Calculated properties

formula & space group & case & method & result \\
\hline
Ba1 Mn1 Nb1 O5 & #2 & - & r²SCAN+U & calculated least direct gap 1.53 eV \\
niobium triselenide & #11 & spin polarization neglected & r²SCAN+rVV10 & volume 21.9 Å³/atom \\
CaTiSi2Se6 & R3 & - & DFT-r2SCAN & volume 25.9 Å³/atom \\
HfTaMoSe6 & P-1 & - & r²SCAN+rVV10 & formation energy -1.02 eV/atom \\
Al6 Ca10 N30 Si13 & #1 & - & DFT-r2SCAN & density 3.25 g/cm³; energy above competing phases 63 meV/atom; cohesive energy 5.60 eV/atom \\
Li1 Mg2 N7 Si4 & #4 & - & r²SCAN, harmonic & lowest optical phonon at Γ (negative if imaginary) by r2SCAN 183 cm⁻¹; highest phonon at Γ without the LO shift by r2SCAN 1054 cm⁻¹; lowest phonon among the waves that double the cell (negative if imaginary) by r2SCAN 95 cm⁻¹; most imaginary phonon (negative, or 0 if there is none) by r2SCAN 0 cm⁻¹; top of the phonon spectrum by r2SCAN 1125 cm⁻¹; mean phonon frequency by r2SCAN 550 cm⁻¹ \\
In4 O14 Os3 Tc1 & #166 & u: 3.2, j: 0.39, double counting: following, bands: r2scan, kelvin: 600 & r²SCAN+DMFT at 600 K with U = 3.2 eV and J = 0.39 eV, paramagnetic & paramagnet's gap by DMFT 0.0 eV; paramagnet's largest lasting local moment along one axis by DMFT 2.23 μB; largest instantaneous local moment along one axis by DMFT 2.58 μB \\
molybdenum dinitride & #160 & - & DFT-r2SCAN & largest atomic moment 0.49 μB; magnetisation 0.00 T; size of the spin polarisation at Fermi level 0.00 %; lead of parallel spins over the best other order -10 meV per magnetic atom \\